DFT results

At the DFT (PBEsol) level, BC8 carbon(001) surface (4.5 Å film, hydrogen-capped) shows an ionization potential of 3.92 eV.
At the DFT-LDA level, hexagonal SrAgAs(112̄0) surface [P6₃/mmc] (4.4 Å film) shows an ionization potential of 4.06 eV.
According to HSE03, the (010) surface of TiSiO4 [Cmmm] (12.6 Å film) has an ionization potential of 8.52 eV.
According to HSE06@PBE, a sheet of SnO [Pmn21] (2 layers) has an ionization potential of 5.78 eV. In the lab, SnO (P4/nmm) shows an ionisation energy of 4.65 eV (film, p-type, measured in air, photoelectron spectroscopy in air).
According to PBEsol+D3(BJ), the (100) surface of GaAl4P5 [I-4] (17.4 Å film) has an ionization potential of 5.61 eV.
According to DFT (PBEsol), a (001) slab of wulfenite (lead(II) molybdate) (6.0 Å film) has an ionization potential of 7.08 eV.
According to DFT (r2SCAN), monoclinic sodium hydroxide(010) surface (8.4 Å film) has an ionization potential of 4.44 eV.
At the HSE06@PBE level, trigonal PbSi₅C₆(101̄0) surface [P31m] (4.8 Å film) shows an ionization potential of 5.87 eV.
At the DFT (r2SCAN) level, the (11-20) surface of MgCdS2 [R3m] (4.1 Å film) shows an ionization potential of 6.66 eV.
At the DFT (PBE) level, tetragonal ordered Sc₀.₅Al₀.₅N(001) surface [I4₁/amd] (4.2 Å film) shows an ionization potential of 3.53 eV.
According to DFT (r2SCAN), the (110) surface of VCoSi [F-43m] (11.4 Å film) has an ionization potential of 4.48 eV.
At the PW91 level, the (001) surface of rock-salt PbSe [Fm-3m] (18.3 Å film) shows an ionization potential of 4.43 eV.
According to DFT (PBE), rhombohedral ordered Si₀.₅Ge₀.₅(112̄0) surface [R3̄m] (4.0 Å film, hydrogen-capped) has an ionization potential of 5.04 eV.
At the DFT (PBEsol) level, wurtzite indium(III) nitride(101̄0) surface [P6₃mc] (15.5 Å film) shows an ionization potential of 5.27 eV.
At the DFT (PBE) level, a sheet of Pb2Sn2SeS5 (remark: doubtful) shows an ionization potential of 6.45 eV.
According to PBEsol+D3(BJ), a (112̄0) slab of rhombohedral cadmium tin phosphide (CdSnP₂) [R3m] (4.2 Å film) has an ionization potential of 5.56 eV.